Simulation summary

formula, system, theory, remark, result
amorphous InGaO_x (In/Ga = 1/2), "Ga atom (bonded to 6 O; to 5 O without the defect; 2.35 Å from the defect) at interstitial H (charge -1; as a hydroxyl; nearest metals Ga at 2.3 Å, Ga at 2.5 Å, In at 2.7 Å, Ga at 2.9 Å and In at 3.1 Å)", HSE06 on r2SCAN geometries, "such values missed their lab check; a learned potential made the glass; metals trap two of the electrons, and in HSE06 such forms are almost never as stable as charge +1", NQCC C_Q for Ga-71 10.8 MHz
a-InGaZnO4 at a low density of 4.75 g/cm³, "Ga atom (bonded to 4 O at 1.83 to 1.89 Å), defect-free, quenched sample 6", LAK on r2SCAN geometries, such values missed their lab check; a learned potential made the glass, NQCC C_Q for Ga-71 -18.3 MHz
amorphous InGaO_x (In/Ga = 1/1), "Ga atom (bonded to 4 O at 1.84 to 1.89 Å), defect-free, quenched sample 2", r²SCAN, such values missed their lab check; a learned potential made the glass, NQCC C_Q for Ga-71 10.6 MHz; electric-field-gradient (EFG) asymmetry η 0.27
amorphous In-Ga-Zn-O (In:Ga:Zn = 1:3:2), "Ga atom (with a share of the trapped electrons; neighbours O at 1.86, 1.89 and 1.90 Å; nearest metal Ga at 2.51 Å; 1.6 Å from the defect) at an O vacancy (charge 0; the missing O was bonded to 1 In and 2 Ga; nearest metals Ga at 1.5 Å, Ga at 1.6 Å, In at 2.7 Å, Zn at 3.3 Å and In at 3.5 Å)", HSE06 on r2SCAN geometries, such values missed their lab check; a learned potential made the glass, NQCC C_Q for Ga-71 -16.3 MHz; electric-field-gradient (EFG) asymmetry η 0.43
Ga2O3 in the amorphous state, "Ga atom (bonded to 4 O at 1.80 to 1.88 Å), defect-free, quenched sample 3", r²SCAN, such values missed their lab check; a learned potential made the glass, NQCC C_Q for Ga-71 -18.9 MHz; electric-field-gradient (EFG) asymmetry η 0.64
amorphous In-Ga-Zn-O (In:Ga:Zn = 1:2:1), "Ga atom (bonded to 4 O at 1.81 to 1.90 Å), defect-free, quenched sample 2", r2SCAN with semicore states, such values missed their lab check; a learned potential made the glass, NQCC C_Q for Ga-71 18.6 MHz
amorphous In-Ga-Zn-O (In:Ga:Zn = 2:2:1), "Ga atom (bonded to 4 O; 3.90 Å from the defect) at interstitial H (charge -1; as a hydroxyl; nearest metals In at 2.6 Å, In at 2.8 Å, In at 2.9 Å, Ga at 3.0 Å and In at 3.1 Å)", HSE06 on r2SCAN geometries, "such values missed their lab check; a learned potential made the glass; the structure isn't a minimum in HSE06; metals trap two of the electrons, and in HSE06 such forms are almost never as stable as charge +1; includes a lasting rearrangement of the glass", NQCC C_Q for Ga-71 16.2 MHz
amorphous Ga-Zn oxide (Ga:Zn = 1:1), "Ga atom (bonded to 4 O; 3.34 Å from the defect) at interstitial H (charge -1; as H on metal; nearest metals Zn at 1.7 Å, Zn at 1.9 Å, Zn at 2.3 Å, Zn at 2.8 Å and Zn at 3.0 Å)", LAK on r2SCAN geometries, such values missed their lab check; a learned potential made the glass; usually not the lowest form at this charge; includes a lasting rearrangement of the glass, NQCC C_Q for Ga-71 8.5 MHz
amorphous In-Ga-Zn-O (In:Ga:Zn = 4:2:3), "Ga atom (bonded to 5 O; to 4 O without the defect; 3.23 Å from the defect) at an O vacancy holding one H (charge -1; as H on metal; the missing O was bonded to 3 In and 1 Zn; nearest metals In at 2.2 Å, In at 2.2 Å, Zn at 2.3 Å, In at 2.3 Å and Ga at 3.2 Å)", r²SCAN, "such values missed their lab check; a learned potential made the glass; it may ionize in a larger cell; metals trap two of the electrons, and in HSE06 such forms are almost never as stable as charge +1", NQCC C_Q for Ga-71 17.4 MHz; electric-field-gradient (EFG) asymmetry η 0.32
amorphous In-Ga-Zn-O (In:Ga:Zn = 1:3:6), "Ga atom (bonded to 4 O; 2.96 Å from the defect) at interstitial H (charge -1; as H on metal; nearest metals Zn at 1.7 Å, Zn at 1.7 Å, Zn at 2.9 Å, Ga at 3.0 Å and Zn at 3.3 Å)", r²SCAN, such values missed their lab check; a learned potential made the glass; usually not the lowest form at this charge; includes a lasting rearrangement of the glass, NQCC C_Q for Ga-71 -12.7 MHz; electric-field-gradient (EFG) asymmetry η 0.68
amorphous GaZnO_x (Ga/Zn = 1/2), "Ga atom (neighbours O at 1.85, 1.86, 1.86 and 1.90 Å; nearest metal Ga at 2.93 Å; 2.84 Å from the defect) at interstitial H (charge +1; as a hydroxyl; nearest metals Zn at 2.5 Å, Zn at 2.7 Å, Zn at 2.8 Å, Ga at 2.8 Å and Ga at 3.1 Å)", r²SCAN, such values missed their lab check; a learned potential made the glass; includes a lasting rearrangement of the glass, NQCC C_Q for Ga-71 -9.6 MHz; electric-field-gradient (EFG) asymmetry η 0.83
amorphous GaZnO_x (Ga/Zn = 5/1), "Ga atom (bonded to 4 O; 3.20 Å from the defect) at interstitial H (charge -1; as a hydroxyl; nearest metals Ga at 2.5 Å, Ga at 2.6 Å, Ga at 2.6 Å, Ga at 2.7 Å and Ga at 2.8 Å)", HSE06 on r2SCAN geometries, "such values missed their lab check; a learned potential made the glass; metals trap two of the electrons, and in HSE06 such forms are almost never as stable as charge +1", NQCC C_Q for Ga-71 15.9 MHz